Simulation summary

Task: estimate the DFT-r2SCAN result for CoNi7 (space group Fm-3m).
Answer: min. optical phonon freq. at Γ (imag. as negative) 148.1 cm-1

Task: estimate the DFT (LDA) result for HP1-SiS₂ (at 8 gigapascals).
Answer: min. optical phonon freq. at Γ (imag. as negative) 96.20 cm-1

Q: What does DFT-r2SCAN give for Ba₃SiS₅ (space group No. 140)?
A: The min. optical phonon freq. at Γ (imag. as negative) is 43.75 cm-1, the orientationally averaged electronic relative permittivity εr,∞ is 4.784, the mean long-wavelength refractive index is 2.187 and the birefringence Δn (ne − no) is 0.016.

Q: What does DFT-PBEsol give for pyrochlore Sc₂Si₂O₇ (space group No. 227) (-2% (111) biaxial strain)?
A: The min. optical phonon freq. at Γ (imag. as negative) is -44.53 cm-1, the orientationally averaged electronic relative permittivity εr,∞ is 4.434, the mean long-wavelength refractive index is 2.106 and the birefringence Δn (ne − no) is 0.006.
Experimentally, unstrained Sc2Si2O7 (thortveitite, C2/m) has a refractive index of 1.756 (single crystal, at 589 nm, least principal value).

Task: estimate the DFT-HSE06 result for BaScPd2Ga2 (space group P-3m1).
Answer: min. optical phonon freq. at Γ (imag. as negative) 52.85 cm-1

Task: estimate the DFT-PBEsol result for Ti₃Ru (space group No. 71).
Answer: min. optical phonon freq. at Γ (imag. as negative) 171.9 cm-1

Task: estimate the SOGGA result for AgSiP (space group No. 160).
Answer: min. optical phonon freq. at Γ (imag. as negative) 72.90 cm-1

Task: estimate the MACE-MPA-0+D3(BJ) (machine-learned potential) result for AlNbO₄ (space group No. 13).
Answer: min. optical phonon freq. at Γ (imag. as negative) 143.1 cm-1

Task: estimate the rev-vdW-DF2 result for w-InN (+1.5% shear, axes [11̄00] and [0001]).
Answer: min. optical phonon freq. at Γ (imag. as negative) 79.59 cm-1

Q: What does DFT-r2SCAN give for half-Heusler TiRhSb (space group No. 216)?
A: The min. optical phonon freq. at Γ (imag. as negative) is 206.6 cm-1, the direction-averaged lattice contribution to the thermal conductivity at 300 K is 22.10 W/(m·K) and the mean κ_lat of the monoisotopic crystal at T = 300 K is 22.49 W/(m·K).

Q: What does DFT (LDA) give for BiSbAs₂ (space group No. 160) (under uniaxial strain of +1% in the [11̄00] direction, other dimensions fixed)?
A: The min. optical phonon freq. at Γ (imag. as negative) is 49.75 cm-1.

Task: estimate the MACE-MPA-0 (machine-learned potential) result for Sc4As3S (space group Cmmm).
Answer: min. optical phonon freq. at Γ (imag. as negative) 97.20 cm-1

Task: estimate the r²SCAN+D3(BJ)-ATM result for BeCd₂S₃ (space group No. 164).
Answer: min. optical phonon freq. at Γ (imag. as negative) -233.2 cm-1, orientationally averaged electronic relative permittivity εr,∞ 8.093 and mean long-wavelength refractive index 2.845

Task: estimate the DFT-PBEsol result for Ag2ZnSnS3Te (space group Cm).
Answer: min. optical phonon freq. at Γ (imag. as negative) 40.80 cm-1

Q: What does DFT-r2SCAN give for Lu₂Mn₃Fe (space group No. 166) (remark: doubtful)?
A: The min. optical phonon freq. at Γ (imag. as negative) is -80.22 cm-1.

Task: estimate the SevenNet-l3i5 (machine-learned potential) result for LaYCN₂O₂ (space group No. 156) (at 20 gigapascals).
Answer: min. optical phonon freq. at Γ (imag. as negative) 85.90 cm-1

Task: estimate the DFT-PBEsol result for AgCuCo₂O₄ (space group No. 187) (in the unit cell of AgCuFe₂O₄).
Answer: min. optical phonon freq. at Γ (imag. as negative) 56.52 cm-1

Q: What does DFT-r2SCAN give for CdHgZn₄S₆ (space group No. 156)?
A: The min. optical phonon freq. at Γ (imag. as negative) is 22.58 cm-1.

Q: What does r²SCAN+D3(BJ) give for KNaCdTe2 (space group I-4m2)?
A: The min. optical phonon freq. at Γ (imag. as negative) is 56.44 cm-1, the orientationally averaged electronic relative permittivity εr,∞ is 5.574 and the mean long-wavelength refractive index is 2.361.

Task: estimate the PET-OMat-S (machine-learned potential) result for Sr2CdBi2 (space group Cmc21).
Answer: min. optical phonon freq. at Γ (imag. as negative) 40.45 cm-1

Task: estimate the DFT-PBEsol result for CuAg₃Si₂Se₆ (space group No. 1).
Answer: min. optical phonon freq. at Γ (imag. as negative) 28.08 cm-1

Q: What does SevenNet-0 (machine-learned potential) give for Cs₂YbCl₄ (space group No. 139) (at 1.5 gigapascals)?
A: The min. optical phonon freq. at Γ (imag. as negative) is 35.19 cm-1.

Task: estimate the DFT-r2SCAN result for ZnGeO₃ (space group No. 155).
Answer: min. optical phonon freq. at Γ (imag. as negative) 96.21 cm-1, direction-averaged lattice contribution to the thermal conductivity at 300 K 7.813 W/(m·K), in-plane (⊥ c) lattice thermal conductivity at 300 K 6.875 W/(m·K) and mean κ_lat of the monoisotopic crystal at T = 300 K 7.950 W/(m·K)

Q: What does rVV10 give for Li2HfI6 (space group R-3)?
A: The min. optical phonon freq. at Γ (imag. as negative) is 50.85 cm-1.

Q: What does DFT-r2SCAN give for ordered Zn₀.₅Mg₀.₅Se₀.₂₅Te₀.₇₅ (space group No. 160)?
A: The min. optical phonon freq. at Γ (imag. as negative) is 32.25 cm-1.

Task: estimate the DFT-r2SCAN result for Ca₄AuCu (space group No. 97) (+2% (001) biaxial strain).
Answer: min. optical phonon freq. at Γ (imag. as negative) -49.81 cm-1

Task: estimate the DFT-r2SCAN result for CuAu-ordered Ga₀.₅Al₀.₅N.
Answer: min. optical phonon freq. at Γ (imag. as negative) 258.7 cm-1, direction-averaged lattice contribution to the thermal conductivity at 300 K 149.3 W/(m·K), in-plane (⊥ c) lattice thermal conductivity at 300 K 162.8 W/(m·K) and mean κ_lat of the monoisotopic crystal at T = 300 K 159.8 W/(m·K)

Q: What does DFT-r2SCAN give for Ca₂InSbO₆ (space group No. 12) (+1.6% (100) biaxial strain)?
A: The min. optical phonon freq. at Γ (imag. as negative) is 52.13 cm-1, the orientationally averaged electronic relative permittivity εr,∞ is 3.911 and the mean long-wavelength refractive index is 1.978.

Q: What does DFT-HSE06 give for BaKAuF₆ (space group No. 5)?
A: The min. optical phonon freq. at Γ (imag. as negative) is -37.35 cm-1.

Q: What does PET-OMat-S (machine-learned potential) give for Mn₂NiPt₉ (space group No. 164) (+2.4% (0001) biaxial strain)?
A: The min. optical phonon freq. at Γ (imag. as negative) is 67.85 cm-1.

Q: What does DFT-PBEsol give for PbGaAlO₄ (space group No. 125)?
A: The min. optical phonon freq. at Γ (imag. as negative) is -47.59 cm-1, the orientationally averaged electronic relative permittivity εr,∞ is 4.306, the mean long-wavelength refractive index is 2.075 and the birefringence Δn (ne − no) is -0.149.

Task: estimate the DFT-r2SCAN result for Mg3V2O8 (space group Cmce).
Answer: min. optical phonon freq. at Γ (imag. as negative) 143.8 cm-1, orientationally averaged electronic relative permittivity εr,∞ 3.559 and mean long-wavelength refractive index 1.887